Computed values

When tetragonal Zr3Co2Ru in P4/mmm, #123 is calculated with r2SCAN, the colour CIELAB (L*) is 75, the colour CIELAB (a*) is 1, the colour CIELAB (b*) is -2 and the colour CIELAB (C*) is 2. We ran r2SCAN+rVV10 on Sr3Y4S8 in C2/m and found that its width of hyperbolic range is 0.18 eV and its mean interband ε2 from 800 to 2500 nm is 0.85. When triclinic NaV3O6 in P-1, #2 is calculated with r2SCAN+U, the field gradient Vzz (Na) is -1.65 ×10²¹ V/m², the field gradient's asymmetry (Na) is 0.11, the quadrupole coupling size (Na) is 4.15 MHz and the highest NQR line (Na) is 2.08 MHz. When W is calculated with r2SCAN, the electrons per atom (filled shells, W 5d) is 4.9 and the band centre from the Fermi level (filled shells, W 5d) is -3.28 eV. When orthorhombic Ca2Au5Si3 in Cmc21, #36 is calculated with r2SCAN, the electrons per atom (filled shells, Au 5d) is 9.7, the band centre from the Fermi level (filled shells, Au 5d) is -5.13 eV, the electrons per atom (filled shells, Si 3p) is 3.4 and the band centre from the Fermi level (filled shells, Si 3p) is -3.47 eV. When tetragonal Ba3P2 in I-42d, #122 is calculated with r2SCAN with spin–orbit coupling, the valence spin splitting is 0.00 meV and the conduction spin splitting is 0.00 meV. We ran r2SCAN on monoclinic HfTiC in C2/m, #12 and found that its bulk modulus is 138 GPa. We ran r2SCAN on Hf2Al3 in P4/m and found that its interband ε2 (3 eV) is 16 and its interband ε2 (5 eV) is 11.